Calculated properties

At the HSE06 level, a pair made of a S substitutional on N and a Mn substitutional on Ga in wurtzite GaN (P63mc) (net charge +1, S = 2 spin state, roughly Cs-symmetric) shows a combined contribution of all gallium atoms to the net spin magnetisation of 0.09 electrons, a combined contribution of all manganese atoms to the net spin magnetisation of 3.77 electrons, a combined contribution of all nitrogen atoms to the net spin magnetisation of 0.07 electrons and a combined contribution of all sulfur atoms to the net spin magnetisation of 0.07 electrons.
According to transition-state theory on RPBE//r2SCAN+rVV10, the reaction O-H* + HfCl4 → O-HfCl3* + HCl (first ligand exchange) on chlorinated α-Al2O3(0001), 5.1 Cl (terminal) and 5.1 OH (bridging) per square nanometre (lateral cell size 1.37 nm²) (remark: r2SCAN+rVV10 missed its lab check on barriers) has a log_10 r for barrier crossing from the gas phase (r in s⁻¹ per unoccupied site, p = 1 Torr, T = 100 °C) of -52.1, a log_10 r for barrier crossing from the gas phase (r in s⁻¹ per unoccupied site, p = 1 Torr, T = 200 °C) of -41.1, a log_10 r for barrier crossing from the gas phase (r in s⁻¹ per unoccupied site, p = 1 Torr, T = 300 °C) of -33.8 and a log_10 r for barrier crossing from the gas phase (r in s⁻¹ per unoccupied site, p = 1 Torr, T = 400 °C) of -28.7.
At the G0W0@ωB97X-D3(BJ)//ωB97X-D3(BJ) level, gaseous MoCl3(NCMe) (name: (acetonitrile)trichloromolybdenum) (remark: not checked against measurements) shows an ionisation energy of occupied level 19, counted from the highest, degenerate levels grouped of 30.6 eV.
At the DD-r2SCAN level, a pair made of the Ge vacancy and a P substitutional on Ge in zinc-blende SiGe (atomically ordered alloy, net magnetization 1 μB/cell (q = 0), 0 μB/cell (q = -1)) (remark: the same atoms are lower as another defect; it has rearranged away from the named sites) shows a mass-weighted displacement ΔQ between charge states 0 and -1 of 6.46 amu^½ Å and a largest single-atom relaxation between charge states 0 and -1 of 0.66 Å.
According to G0W0@ωB97X-D3(BJ)//ωB97X-D3(BJ), gaseous BMe2(NC4H8) (name: dimethyl(pyrrolidino)borane) has an ionisation energy of occupied level 7, counted from the highest, degenerate levels grouped of 13.3 eV, an ionisation energy of occupied level 8, counted from the highest, degenerate levels grouped of 13.6 eV, an ionisation energy of occupied level 9, counted from the highest, degenerate levels grouped of 14.0 eV, an ionisation energy of occupied level 10, counted from the highest, degenerate levels grouped of 14.4 eV, an ionisation energy of occupied level 11, counted from the highest, degenerate levels grouped of 14.8 eV and an ionisation energy of occupied level 12, counted from the highest, degenerate levels grouped of 16.7 eV.
At the PBEsol on r2SCAN+rVV10 geometries level, an unsupported (10-10) nanosheet of 6 cation layers taken from the wurtzite polymorph of GaN (P6_3mc) (dopants in the surface cation layer: 1 Sc for Ga in a bare 2×1 cell of 33 Å²) (remark: the same calculation in r2SCAN+rVV10 missed its lab check) shows a segregation energy relative to the film centre, negative if favourable of -0.334 eV per Sc.
According to r2SCAN on HSE06 geometries, a pair made of a Mg substitutional on Hf and a C substitutional on O in m-HfO2 (charge +1, spin 1/2, on the O site with 3 Hf at a mean 2.08 Å, about C1 symmetry, nucleus: Mg with 6 O at 1.97 to 2.46 Å and 1 C at 2.16 Å, part of the defect, 2.16 Å from the atom with the most spin) has a ²⁵Mg quadrupolar coupling constant C_Q of 10.8 MHz and an integrated spin magnetization in the atom's Voronoi volume of 0.048 electrons.
According to rev-vdW-DF2//r2SCAN+rVV10, the reaction TiCl4 → TiCl3* + Cl* (dissociative adsorption) on clean niobium (110) surface (lateral cell area of 1.23 nm²) (remark: not checked against measurements; a structure isn't fully relaxed; its electronic state is in doubt) has an E_rxn (product vs. separated reactants) of -3.73 eV.
According to r2SCAN on HSE06 geometries, a Mo substitutional on Ge in rutile GeO2 (charge 0, spin 1, about D2h symmetry, nucleus: O with 3 Ge at 1.88 to 1.91 Å, 3.93 Å from the atom with the most spin, mean of 8 alike) has a ¹⁷O NQCC of 7.81 MHz and an integrated spin magnetization in the atom's Voronoi volume of 0.001 electrons.
According to HSE06 on r2SCAN geometries, a Zn atom (bonded to 5 O; 3.97 Å from the defect) at interstitial H (charge +1; as a hydroxyl; nearest metals Ga at 2.4 Å, Zn at 2.6 Å, Zn at 2.6 Å, Ga at 2.6 Å and Zn at 2.7 Å) in amorphous gallium-zinc oxide (1:1 Ga:Zn) (remark: such values missed their lab check; a learned potential made the glass) has a C_Q(⁶⁷Zn) of 20.3 MHz.
At the r2SCAN on HSE06 geometries level, a pair made of the O vacancy and a Ga substitutional on Sn in rutile SnO2 (charge +2, spin 1/2, about Cs symmetry, nucleus: Sn with 6 O at 2.02 to 2.20 Å, 2.2 Å from the atom with the most spin) (remark: the isotropic part lacks core polarization) shows an a_iso(¹¹⁹Sn) of 128 MHz and an A_dip(¹¹⁹Sn) (A∥ = A_iso + 2A_dip) of 6.01 MHz.
According to r2SCAN+rVV10//rev-vdW-DF2, atomic H adsorbed on Co/Si-terminated CoSi(100) precovered with 10.2 H per nm² (1.56 nm² cell) (remark: the same calculation in rev-vdW-DF2 missed its lab check on clean surfaces; the slab's lower magnetic state isn't used; the clean surface's cell may differ in width) has a change in adsorption energy relative to the clean surface (positive = weaker binding) of 0.21 eV.